DFT-r2SCAN gives HfN (P63/mmc) (along: 0 0 1) a σ_ideal (tension ∥ c) of 66.5 GPa and a critical strain at the ideal tensile strength of 32 %.
DFT-r2SCAN gives infinite-layer NiNdO2 (along: 0 0 1) a σ_ideal (tension ∥ c) of 38.1 GPa and a critical strain at the ideal tensile strength of 28 %.